Computed values

GGA-PBEsol predicts that the (001) surface of CaMgO4 (space group P21/c) (5.2 Å film) has a mean distance to the nearest neighbour of 1.722 Å, a distance between the film's outermost nuclei of 3.457 Å and a shortest distance between two atoms of 1.498 Å.
GGA-PBE predicts that C5Ge3 (space group No. 215) has a mean electron mass of 0.34 m_e.
r²SCAN predicts that Se4SnW (space group No. 187) (remark: doubtful: it includes the strain energy of another functional's geometry) has an energy of formation of -0.25 eV/atom.
HSE06 gives alpha-sodium ferrite (remark: not the ground state) a largest spin moment on one atom of 4.080 μB. In experiments on NaFeO2 (β, Pna21), the ordered moment is 4.2 μB (for Fe, 290 K).
PBE+D3(BJ) predicts that Na_Mg in Cd2MgSe4Zn (space group No. 82) (1-in-4 replacement) (remark: doubtful: it includes the strain energy of another functional's geometry) has a substitution energy of 1.89 eV.
GGA-PBE predicts that InN5Sc2Y2 (space group No. 12) has a bulk modulus of 168 GPa.
r²SCAN predicts that a CoPW(001) slab (space group No. 62) (film thickness 6.7 Å) has a mean distance to the nearest neighbour of 2.235 Å, a distance between the film's outermost nuclei of 5.508 Å and a shortest distance between two atoms of 2.139 Å.
LDA predicts that a sheet of Pt4S3Se4Te (space group Pm) (2 layers) (remark: doubtful) has a density of states within about 0.2 eV of the Fermi level of 0.173 states/eV per atom.
PBE+D3(BJ) predicts that Ti2Se2STe (space group P3m1) has a density of 5.346 g/cm³, a mean distance to the nearest neighbour of 2.545 Å, a lattice constant a of 3.439 Å, a lattice constant c of 12.54 Å, a mean distance from Se to its 3 nearest neighbours of 2.553 Å and a mean distance from S to its 3 nearest neighbours of 2.427 Å.
GGA-PBEsol predicts that a Hg3Li(0001) slab (space group No. 194) (film thickness 7.2 Å) has a work function of 4.11 eV.
PET-OMAD-S (machine-learned potential) gives Li3NbS3Te (space group No. 160) an energy of formation of -1.00 eV/atom.
GGA-PBEsol predicts that an AuPd2Sn2(11-20) slab (space group No. 156) (film thickness 8.9 Å) has a density of states within about 0.2 eV of the Fermi level of 0.455 states/eV per atom.
LDA predicts that a Co3Pd4(100) slab (space group No. 12) (film thickness 10.5 Å) has a density of states within about 0.2 eV of the Fermi level of 1.228 states/eV per atom, a spin polarisation near the Fermi level of -75.30 % and a largest spin moment on one atom of 1.904 μB.
GGA-PBE predicts that a (100) film of CoAl (about 8 Å thick (on the ordered crystal's own axes), with Si for the outermost Al) has a density of states within about 0.2 eV of the Fermi level of 0.870 states/eV per atom, a spin polarisation near the Fermi level of -20.70 % and a largest spin moment on one atom of 1.196 μB.
MACE-MPA-0 (machine-learned potential) gives a neutral S-on-Se antisite (site 1 of 2) in Pt3Se4S2 (space group R3) (36-atom cell, from the pure elements) (remark: doubtful: it includes the strain energy of another functional's geometry) a defect formation energy of -0.08 eV.
GGA-PBE gives the (001) surface of rock-salt InN (space group Fm-3m) (7.1 Å film) a work function of 4.31 eV.